DFT results

Formula & Symmetry & Functional & Remark & Result \\
\hline
Cs1 La2 O4 Rb1 & P$\bar{6}$m2 & MS-PBEl & doubtful & hole mass (harmonic mean over directions) 1.732 m_e \\
Fr2PI5 & I4mm & PBEsol & - & hole mass (harmonic mean over directions) 1.487 m_e; shear modulus (Hill average) 4.99 GPa; Young's modulus (Hill average) 12.70 GPa; elastic constant C11 13.46 GPa; elastic constant C12 5.23 GPa; elastic constant C13 8.18 GPa \\
Cd1 Pb6 Te7 & I4/mmm & r²SCAN+rVV10 & - & hole mass (harmonic mean over directions) 0.203 m_e \\
Cd2 Ga1 In3 O8 & R$\bar{3}$m & r2SCAN & doubtful & hole mass (harmonic mean over directions) 1.559 m_e \\
Ca1 O6 Sr5 & C2/m & HLE17 & - & hole mass (harmonic mean over directions) 1.058 m_e \\
Ag1 Al1 Cu1 S4 Sc1 & I$\bar{4}$ & PBEsol & - & hole mass (harmonic mean over directions) 1.223 m_e; shear modulus (Hill average) 14.06 GPa; Young's modulus (Hill average) 39.79 GPa; highest zone-centre vibration of the computed cell 418.9 cm⁻¹; energy of mixing from AgCuAl2S4 and AgCuSc2S4 in the I-42m structure -6.441 meV/atom; Poisson's ratio (Hill average) 0.415 \\
Ge1 O5 Sc1 Y1 & C2/c & rVV10 & - & hole mass (harmonic mean over directions) 1.079 m_e \\
As1 P1 Rh2 Ti2 & P$\bar{4}$m2 & optB88-vdW & - & hole mass (harmonic mean over directions) 0.593 m_e; shear modulus (Hill average) 54.57 GPa; Young's modulus (Hill average) 147.1 GPa; elastic constant C11 243.3 GPa; elastic constant C12 103.8 GPa \\
Lu1 Na1 O6 P2 & R3 & r2SCAN & - & hole mass (harmonic mean over directions) 3.469 m_e \\
Cu2 La1 Lu1 O2 Te2 & P4mm & PBEsol+U & - & hole mass (harmonic mean over directions) 0.331 m_e; shear modulus (Hill average) 29.29 GPa; Young's modulus (Hill average) 78.20 GPa; elastic constant C11 159.2 GPa; elastic constant C12 44.62 GPa \\
In1 N2 Sc1 & R3m & rSCAN & - & hole mass (harmonic mean over directions) 0.921 m_e \\
O4 Zn2 Zr1 & Imma & LDA & - & hole mass (harmonic mean over directions) 1.369 m_e \\